Within B2GP-PLYP-D3(BJ)//ωB97X-D3(BJ), gaseous Co(OMe)2 (name: dimethoxocobalt) (remark: not checked against measurements) is found to have a vertical ionization energy of 8.87 eV and an adiabatic ionization energy of 8.45 eV.
Within ωB97M-V//ωB97X-D3(BJ), the gas-phase dissociative electron attachment e⁻ + SiMe2(OMe)2 → SiMe(OMe)2 + CH3⁻ (remark: not checked against measurements) is found to have a thermochemical threshold energy at 0 K of 4.11 eV.
Within a mean-field microkinetic model on RPBE//rev-vdW-DF2 (worse than guessing on published processes), AB-type thermal ALD of Mo on the Mo(110) surface with A = MoI4 and B = AlH3(N(CH3)3) (doses: 10 Pa for 2 s then 100 Pa for 10 s, with 5 s purges) (remark: this model missed its lab check; some by-products' volatility is assumed; saturation is unsure, as dense layers rebuild the surface; near this end, the cycles swing, perhaps falsely, and their mean is taken) is found to have a lowest temperature of the ALD window (scanned from 50 to 400 °C) of 50 °C and a highest temperature of the ALD window (scanned from 50 to 400 °C) of 50 °C.
Within optB88-vdW//rev-vdW-DF2, the reaction W((CH3)3CN)2(N(CH3)2)2* + O* → W((CH3)3CN)2(CH3NCH2)(N(CH3)2)* + OH* on W(110) (remark: this method puts whole depositions too far uphill) is found to have a reaction energy (each species adsorbed separately) of 0.35 eV.
Within LAK on r2SCAN geometries, an In atom (bonded to 6 O at 2.08 to 2.50 Å) in amorphous InGaZnO4 of low density (5.53 g/cm³) (defect-free, quenched sample 6) (remark: such values missed their lab check, which had only other elements; a learned potential made the glass) is found to have a quadrupole coupling C_Q of ¹¹⁵In of 133 MHz.
Within PBEsol, a Cu_Co substitutional defect at the Σ5 (310)[001] symmetric tilt GB in CoSi2 (fluorite) (A = 0.89 nm² per solute) (remark: not checked against measurements; the fracture surfaces are metastable) is found to have a Rice-Wang change in the work of separation per solute atom (negative if embrittling) (solute at its most stable site on either fracture surface) of -0.60 eV.
A C atom (bonded to 2 C and 2 Co) of intact adsorbed dicobalt hexacarbonyl tert-butylacetylene on clean Rh(111) (θ = 1.01 nm⁻²) was studied in r2SCAN+rVV10 (remark: at best metastable, as a reacted form is lower), where its shortest bond length C-C equals 1.33 Å, its longest bond length C-C equals 1.51 Å, its shortest bond length C-Co equals 2.01 Å, its longest bond length C-Co equals 2.02 Å and its height above the adsorbate-free surface's top heavy atom equals 3.7 Å.
Within PBEsol (partly with r2SCAN force constants) + T-matrix, a Ni dopant on a B site in BN (boron nitride) (F-43m, #216) (neutral defect with 3 unpaired electrons) (remark: not checked against measurements; leaves out scattering by the defect's spin or reorientation; from a small supercell, whose images affect the defect strongly) is found to have a resonant phonon-scattering frequency of 7.0 THz.